interstitial O near the interface of amorphous HfO2 on amorphous InGa3Zn2O8 (4.1 Å into the amorphous HfO2 from interface 2, bonded to 2 Hf + 1 O at charge 0, bonded to 5 Hf at charge -2) was studied in DFT-HSE06 (remark: one site in one model), where its net spin moment (charge state 0) equals 0.00 μB, its length of the O atom's shortest bond, to O (charge state 0) equals 1.444 Å and its intrinsic atomic orbital (IAO) charge of the O atom (charge state 0) equals -0.39 e.
a free-standing (001) slab of antipolar orthorhombic (Pbca) HfO2 with 6 cation layers (indexed on a 10.0 × 5.2 × 5.0 Å cell, bare, doped with 1 La for Hf and 1 interstitial H per 52 Å² cell, dopants in the second cation layer) was studied in r2SCAN+rVV10 (remark: not checked against measurements; includes a move of the H to the surface), where its mean change on doping in the bond vectors of cation layer 1 (counted from the face near the dopants) equals 0.35 Å, its mean change on doping in the bond vectors of cation layer 2 (counted from the face near the dopants) equals 0.21 Å, its mean change on doping in the bond vectors of cation layer 3 (counted from the face near the dopants) equals 0.04 Å, its mean change on doping in the bond vectors of cation layer 4 (counted from the face near the dopants) equals 0.01 Å, its mean change on doping in the bond vectors of cation layer 5 (counted from the face near the dopants) equals 0.00 Å and its mean change on doping in the bond vectors of cation layer 6 (counted from the face near the dopants) equals 0.00 Å.
Within DFT-r2SCAN, an interstitial fluorine atom paired with beryllium replacing gallium in GaN (charge -1, Cs symmetry, local vibrational mode: the 6th highest of 7, in a phonon gap) is found to have an angle of the motion from the c axis (for the defect's Be) of 89 degrees.
A C atom (bonded to 3 H and C; one of 3 alike) of intact adsorbed tBuNHNH2 on bare Cu(111) (coverage 1.14 per nm²) was studied in PBEsol ΔSCF on r2SCAN+rVV10 geometries (remark: its lab check passed, but had no case like this; the hole is probably overscreened in this small cell), where its core-level C 1s binding energy (from the Fermi level, calibrated to one measured line) equals 285.34 eV.
Within HSE06+D3(BJ), an S vacancy with added Cl near the interface of amorphous HfO2 on monolayer WS2 (1.5 Å into the monolayer WS2 from interface 1) (remark: one site in one model; not checked against measurements) is found to have a binding energy (positive if bound) relative to a free Cl atom (Fermi level at the VBM of monolayer WS2) of 4.99 eV and a binding energy (positive if bound) relative to a free Cl atom (Fermi level at mid-gap of monolayer WS2) of 3.95 eV.
the Si-N cleavage reaction in silicon nitride wet etching by aqueous OH⁻ (model cluster Si(OH)3-NHSiH3) (4 further explicit waters, etchant at 1 mol/L, associative path) was studied in PBE0-D3(BJ)/SMD//B3LYP-D4 (remark: this method missed its lab check; the change with temperature is unreliable; ωB97M-V's Si-N barriers are far below those from measured etch rates), where its log10 of the Eyring rate per bond in s⁻¹ (80 °C, 1 mol/L of etchant) equals 3.0.
Within RPBE at r2SCAN's lattice, silicon replacing zinc paired with silver replacing zinc in ZnO (charge +2, C1 symmetry, local vibrational mode: the highest of 4, mainly a stretch of O-Si) (remark: its lab check passed, but had no case like this) is found to have a harmonic wavenumber of 886 cm-1.
Magnesium replacing aluminum paired with lithium replacing aluminum in AlN (charge -1, spin 1, about Cs symmetry, nucleus: Mg with 4 N at 2.01 to 2.05 Å, part of the defect, 2.02 Å from the atom with the most spin) was studied in DFT-HSE06 (remark: the isotropic part lacks core polarization), where its principal ²⁵Mg hyperfine value (smallest in size) equals 1.14 MHz, its principal ²⁵Mg hyperfine value (middle in size) equals 2.03 MHz and its principal ²⁵Mg hyperfine value (largest in size) equals 2.13 MHz.
adsorbed HI on Mo(110) with preadsorbed I at 5.3 atoms/nm² (1.12 nm² cell) was studied in RPBE//rev-vdW-DF2 (remark: the same calculation in rev-vdW-DF2 missed its lab check on clean surfaces), where its adsorption energy (negative if bound) equals 0.26 eV.
Within DFT-HSE06, Mg on Zr's site next to N on O's site in monoclinic ZrO2 (space group P21/c) (charge +2, spin 1/2, on the O site with 3 Zr at a mean 2.09 Å, about C1 symmetry, nucleus: Zr with 7 O at 2.04 to 2.47 Å, 3.54 Å from the atom with the most spin) (remark: the isotropic part is numerically unsure by about 3 MHz; the isotropic part lacks core polarization) is found to have a principal ⁹¹Zr hyperfine value (smallest in size) of -3.52 MHz, a principal ⁹¹Zr hyperfine value (middle in size) of -3.56 MHz and a principal ⁹¹Zr hyperfine value (largest in size) of -6.42 MHz.
A Si atom (in Cl3Si; bonded to 3 Cl, and to P of the surface) of reacted SiCl4 (split into Cl3Si (on P) and Cl (on In)) on bare InP(110) (coverage 0.68 per nm²) was studied in HSE06 ΔSCF on r2SCAN+rVV10 geometries (remark: its lab check passed, but had no case like this; other products may be lower), where its core-level Si 2p3/2 binding energy (from the vacuum level of the adsorbate-free surface, calibrated to one measured line) equals 107.99 eV.
Within HSE06-D3(BJ)//r2SCAN+rVV10, the reaction O-Sn(iPr)(NMe2)2* + H2O → O-Sn(iPr)(NMe2)(OH)* + HNMe2 (co-reactant's ligand exchange; following O-H* + Sn(iPr)(NMe2)3 → O-Sn(iPr)(NMe2)2* + HNMe2; the grafted Sn is bonded to one O of the surface) on hydroxylated rutile SnO2(110) with terminal OH at 4.7 nm⁻² and bridging OH at 4.7 nm⁻² (1.29 nm² cell) (remark: not checked against measurements; charge probably enters the slab's conduction band, so it's sensitive to the k-mesh and method; sensitive to the slab's thickness) is found to have a reaction energy (from the separated reactants to the separated products, at the best site found) of -0.33 eV.
Within r2SCAN+rVV10, the band of the Si-O stretch of OH bonded to Si (mixed with the bend of OH bonded to Si; motion of the slab's own bonds; 8 modes per cell) at the reacting site before the step O-H* + HfCl4 → O-HfCl3* + HCl on α-cristobalite SiO2(101) surface with 4.9 single silanol groups per nm² (1.6 nm² cell) (remark: such values missed their lab check in r2SCAN+rVV10) is found to have a harmonic wavenumber (intensity-weighted mean) of 919 cm-1 and a harmonic wavenumber with D in place of H of 872 cm-1.
a single In_ad on Si(111) with all top-layer Si atoms singly F-terminated was studied in transition-state theory on PBEsol with r2SCAN+rVV10's prefactor (remark: the same calculation in r2SCAN+rVV10 missed its lab check on barriers; an idealized termination; only a scale, as the barrier is under 3 kT), where its rate per path of hopping in the easiest direction (250 °C) equals 7.9e+10 s⁻¹ and its rate per path of hopping in the easiest direction (400 °C) equals 1.4e+11 s⁻¹.
Interstitial H in rutile GeO2 (space group P42/mnm) (charge +1) was studied in DFT-HSE06, where its on-site force constant of H (softest direction) equals 3.0 eV/Å², its on-site force constant of H (intermediate direction) equals 5.7 eV/Å² and its on-site force constant of H (stiffest direction) equals 39.8 eV/Å².
Within ωB97M-V//r2SCAN+rVV10, the reaction SiH3CH3(g) + H* → SiH2CH3* + H2(g) (exchange with a surface group; the two bonds swap partners) at a surface Ge atom on H-covered Ge(001)-2×1 (2.56 nm² cell) (remark: not checked against measurements) is found to have an adsorption energy before reaction (negative if bound) of -0.34 eV, a reaction energy (from the separated reactants to the separated products) of -0.29 eV, a reaction energy (from the separated reactants to the adsorbed products, before desorption) of -0.32 eV and a desorption energy of the gaseous product of 0.03 eV.
Within HSE06 on r2SCAN geometries, a Zn atom (bonded to 4 O at 1.90 to 2.06 Å) in amorphous oxide with a metal composition of In:Ga:Zn = 1:4:1 (defect-free, quenched sample 4) (remark: such values missed their lab check; a learned potential made the glass) is found to have a quadrupole coupling C_Q of ⁶⁷Zn of 22.1 MHz.
A C atom (bonded to 1 P at 1.80 Å and 3 Si at 1.90 to 1.94 Å; bonded to the added P; 1.3 Å into the 4H-SiC from the interface at the Si face (0001) of 4H-SiC) at a C dangling bond (backed by three C, a C on a Si site of the top layer) with P in place of the C (charge +1; spin moment 1 μB; 0.8 Å into the 4H-SiC from the interface at the Si face (0001) of 4H-SiC) in a stack of SiO2 on the polar faces of 4H-SiC (model 4) was studied in HSE06 ΔSCF (remark: atoms' shifts narrowly missed their lab check; one small model of the interface; the mean of any spin-split line), where its core-level C 1s binding-energy shift (relative to the mean line inside the 4H-SiC without the defect) equals 1.36 eV.
N_i near the a-Al2O3/a-InGaZnO4 interface (1.1 Å into the amorphous InGaZnO4 from interface 1, bonded to 1 Ga + 2 O at charge +3, bonded to 1 Al + 1 Ga + 1 O + 1 Zn at charge -1) was studied in HISS (remark: one site in one model; the glass itself may hold the carrier; the same calculation in HSE06 missed its lab check), where its transition level above valence band of amorphous InGaZnO4 (+1/0) equals 2.71 eV and its transition level above valence band of amorphous InGaZnO4 (0/-1) equals 3.06 eV.
Within DFT-PBEsol, C at a vacancy of Cu near Cu on Al's site in Al3Cu2 (space group P-3m1) (replacing one 2d Al atom) (remark: not checked against measurements; a lower pair with a displaced host atom isn't counted; may depend on the cell's size) is found to have a formation energy relative to that of C's most stable site (extreme Cu-rich limit, where a native defect costs no energy) of 0.00 eV, a formation energy relative to that of C's most stable site (extreme Al-rich limit, where a native defect costs no energy) of 0.65 eV and a formation energy relative to that of C's most stable site (chemical potentials midway between their two extremes) of 0.32 eV.
Within RPBE on r2SCAN geometries, yttrium diffusing by the vacancy mechanism in TiB2 (space group P6/mmm) (on Ti's site, paired with a vacancy of Ti) (remark: the same calculation in r2SCAN missed its lab check; may not be converged with the cell's size) is found to have an activation energy of diffusion at a fixed vacancy concentration of 5.67 eV.
Within harmonic transition-state theory on RPBE//rev-vdW-DF2, the reaction Co(CH3CH(CH2)CH3)(tmeda)Cl* → Co(tmeda)Cl* + CH3CH(CH2)CH3* on Al/Co-terminated CoAl(110) (tmeda: tetramethylethylenediamine) (remark: a bond is so stretched that an adsorbate may be little more than its pieces; no saddle was found on the path; further bonds break past the saddle) is found to have a log10 of the forward rate constant in s⁻¹ (200 °C) of 9.8, a log10 of the forward rate constant in s⁻¹ (300 °C) of 10.4 and a log10 of the forward rate constant in s⁻¹ (400 °C) of 10.9.
the reaction SiH3Cl* → SiH3* + Cl* on Ru/Si-terminated CsCl-type RuSi(110) precovered with 6.2 CO per nm² (0.97 nm² cell) was studied in r2SCAN+rVV10//rev-vdW-DF2 (remark: the same calculation in rev-vdW-DF2 missed its lab check on clean surfaces' barriers), where its energy of the transition state relative to the gas-phase reactant equals -0.36 eV and its energy of the transition state less that on the clean surface, both relative to the gas equals 0.67 eV.
An added F atom (bonded to 1 Si at 1.57 Å; 2.8 Å into the amorphous SiO2 from the interface) at an O vacancy with added 2 F (charge 0; 5.3 Å into the amorphous SiO2 from the interface) in a stack of model 2 of the amorphous SiO2/amorphous InGaZnO4 heterostructure was studied in DFT-HSE06 (remark: one small model of the interface), where its intrinsic-atomic-orbital (IAO) charge of F (ground state) equals -0.54 e.
Within DFT-HSE06, phosphorus replacing silicon paired with phosphorus replacing silicon in Si2N2O (space group Cmc21) (in its lowest form at each charge) (remark: not checked against measurements) is found to have a relaxation volume (charge -2, Fermi level at the valence band top) of 11.1 Å³, a relaxation volume (charge -2, Fermi level at the conduction band bottom) of -7.5 Å³, a slope of the formation energy with tensile biaxial strain in the (001) plane (charge -2, Fermi level at the valence band top) of -179 meV/% and a slope of the formation energy with tensile strain under uniaxial stress along [100] (charge -2, Fermi level at the valence band top) of -31 meV/%.
Within rev-vdW-DF2, the elementary step Si3H8(ads) + Br(ads) → SiH3SiH2SiH2(ads) + HBr(ads) on ScSi(010) (Sc/Si termination, axes c < a < b) (remark: this method missed its lab check; no saddle, and the path may rise further) is found to have an energy of the proposed path's top above the separately adsorbed reactants of 2.92 eV.
Within DFT-PBEsol, Bi diffusion along the coincidence interface of Cu(111) with N-terminated WC-type TaN(0001) (matched at 4:3 surface cells, rotated by 30°, TaN strained by -0.6% and -0.6%) (remark: the same calculation in r2SCAN missed its lab check; an idealized interface) is found to have an activation energy including any defect formation (along [-101]) of 1.25 eV, an activation energy including any defect formation (along [1-21]) of 1.25 eV, an activation energy in the easiest direction minus the bulk's of -0.31 eV and an activation energy in the easiest direction minus the bulk's, plus the segregation energy of -0.35 eV.
Within DFT-HSE06, C on N's site next to Si on B's site in h-BN (space group P63/mmc) (at the measured lattice, charge +1, spin 1/2, about Cs symmetry, nucleus: N with 3 B at 1.43 to 1.46 Å, 3.21 Å from the atom with the most spin, mean of 2 alike) is found to have a net p spin on the atom (in its PAW sphere) of 0.011 electrons.
Within DD-r2SCAN, an oxygen vacancy paired with carbon replacing oxygen in monoclinic Ga2O3 (on the O site with 3 Ga neighbours at a mean 1.91 Å and the O site with 4 Ga neighbours at a mean 2.01 Å, net spin 1 μB at charge +1 and 0 μB at charge 0, in a metastable form at charge 0) (remark: one charge is never the lowest (negative U)) is found to have a transition level above valence band (+1/0) of 4.70 eV and a transition level below conduction band (+1/0) of 0.84 eV.
Within HSE06 on r2SCAN geometries, a Zn atom (bonded to 4 O; 3.52 Å from the defect) at an O vacancy holding one H (charge +1; as H on metal; the missing O was bonded to 4 In; nearest metals In at 2.1 Å, In at 2.2 Å, In at 2.4 Å, In at 2.8 Å and Zn at 3.7 Å) in amorphous In-Zn oxide (In:Zn = 2:1) (remark: such values missed their lab check; a learned potential made the glass; the structure isn't a minimum in HSE06) is found to have a quadrupole coupling C_Q of ⁶⁷Zn of -23.3 MHz.
Mn on Al's site in IrAl (space group Pm-3m) was studied in optB86b-vdW on r2SCAN geometries (remark: not checked against measurements), where its solution energy (against bulk Mn and bulk Al) equals 1.13 eV.
Within DFT-r2SCAN, an O atom (bonded to 1 In and 2 Ga; 3.70 Å from the defect) at interstitial H (charge +1; as a hydroxyl; nearest metals Ga at 2.5 Å, In at 2.6 Å, In at 2.9 Å, Ga at 3.1 Å and Ga at 3.2 Å) in amorphous In-Ga oxide (In:Ga = 1:1) (remark: not checked against measurements; a learned potential made the glass; without the cell's charged background, about 0.2 eV higher per unit of positive charge; with the core hole its sign may differ) is found to have an initial-state O 1s binding-energy shift (relative to its element's mean in the defect-free film) of -0.41 eV and an initial-state O 1s binding-energy shift (relative to the same atom without the defect) of 0.02 eV.